Computed values

Calculations on cubic MnPd2Pb in Fm-3m (+2.4% equibiaxial strain in (001), other strain components zero) with r2SCAN+SOC yield a magnetization M of 1.14 μB per atom.
With HSE, we obtain for Ba2CrSbO6 in C2/m (on the lattice of Sr2CrSbO6) a magnetization M of 0.30 μB per atom.
With HSE, we obtain for rhombohedral PbSc2RuO6 in R3 (-1% (0001) biaxial strain) a magnetization M of 0.20 μB per atom.
With OFR2, we obtain for cubic Ag2RuBr6 in Fm-3m (at the lattice parameters of K2RuBr6) a magnetization M of 0.22 μB per atom.
Calculations on tetragonal ZrScFePd in I4/mmm with HSEsol yield a magnetization M of 0.43 μB per atom.
With GGA-PBEsol, we obtain for orthorhombic Mn2FeB2 in Cmmm a magnetization M of 1.01 μB per atom.
With HSE, we obtain for monoclinic V3GaO8 in Cm (-2.4% strain applied along the [010] axis) a magnetization M of 0.17 μB per atom.
Calculations on rhombohedral Cu2MoBr6 in R-3 (+1.2% (0001) biaxial strain) with DFT-LDA yield a magnetization M of 0.22 μB per atom.
With HSE, we obtain for Ni2MnCu in C2/c (remark: not the ground state) a magnetization M of 1.45 μB per atom.
Calculations on tetragonal TiNiIrSn in I-4m2 (at the lattice parameters of TiIrRhSn) with AM05 yield a magnetization M of 0.22 μB per atom.
Calculations on MgHg2MnTe4 in P-4m2 with r²SCAN (remark: not the ground state) yield a magnetization M of 0.62 μB per atom.
Calculations on FePd2Cu in Fmmm with PBEsol+SOC yield a magnetization M of 0.94 μB per atom.
Calculations on orthorhombic ScPt2Ni in Cmmm with DFT-LDA yield a magnetization M of 0.00 μB per atom.
Calculations on monoclinic ordered Sr0.5Ca0.5TiF5 in C2 with r2SCAN+rVV10 yield a magnetization M of 0.14 μB per atom.
Experimentally, Fe3Al (Fm-3m) has a saturation moment per atom of 1.3 μB. With r2SCAN+rVV10, we obtain for L12 Fe3Al a magnetization M of 1.79 μB per atom.
Calculations on AcCuSeO6 in P312 with r²SCAN (remark: doubtful: two programs disagree under PBEsol) yield a magnetization M of 0.22 μB per atom.